DFT results

When RbTbS2 in R-3m is calculated with r²SCAN+rVV10, the electron density of states mass is 1.3 m_e, the effective density of conduction states at 300 K is 3.8e+19 per cm³, the distance to the next conduction band is 2.68 eV, the hole mass is 0.86 m_e, the hole density of states mass is 1.8 m_e and the effective density of valence states at 300 K is 5.8e+19 per cm³.
We ran r²SCAN+rVV10 on C14H10CuO4 in P2_1/c and found that its electron density of states mass is 20 m_e, its effective density of conduction states at 300 K is 2.2e+21 per cm³, its distance to the next conduction band of its spin is 0.00 eV, its distance to the conduction bottom of the other spin is 0.57 eV, its hole mass is 6.5 m_e and its hole density of states mass is 4.0 m_e.
We ran r²SCAN+U on Sr3LuFeO6 in R-3c and found that its electron density of states mass is 20 m_e, its effective density of conduction states at 300 K is 2.3e+21 per cm³, its distance to the next conduction band of its spin is 0.25 eV, its hole mass is 19 m_e, its hole density of states mass is 14 m_e and its effective density of valence states at 300 K is 1.4e+21 per cm³.
When C5H5Cl2CuNO in P2_1/c is calculated with r²SCAN+rVV10, the electron density of states mass is 13 m_e, the effective density of conduction states at 300 K is 1.2e+21 per cm³, the distance to the next conduction band of its spin is 0.00 eV, the hole mass is 33 m_e, the hole density of states mass is 15 m_e and the effective density of valence states at 300 K is 1.5e+21 per cm³.